Computed values

SnGeSeTe (R3m) by rVV10 => formation energy -0.27 eV per atom
Pb3HgS3Se (R3m) by rSCAN => formation energy -0.52 eV per atom